Simulation summary

formula; space group; system; theory; strongest IR peak position (770–1250 cm⁻¹) [1/cm]; IIR of the most intense line in the range 770–1250 cm⁻¹ [km/mol per formula unit]; integrated infrared intensity per unit volume over the 770–1250 cm⁻¹ region [km/mol per Å³]; intensity of the strongest IR band in the 770–1250 cm⁻¹ region relative to the total IR intensity at all frequencies [%]; frequency of the highest optical mode at q = 0 neglecting LO–TO splitting [1/cm]
B2CaO4; P63; window: 770 1250; DFT (LDA); 916; 1240; 78.57; 19; 1278